[the RPA on the volume (on r2SCAN's orbitals)] CaNiGe2 (Cmcm): volume by the RPA = 18.14 Å³ per atom